Calculated properties

crystal; space group; system; theory; result
B2NP; Cm; +0.75% equibiaxial strain in (001); PBEsol; "hole effective mass (harmonic mean over directions) 0.399 m₀; strain energy 1.454 meV atom⁻¹; average in-plane stress (tensile positive) 3.811 GPa"
Mg4TiSiO8; F-43m; -; PBE; hole effective mass (harmonic mean over directions) 2.262 m₀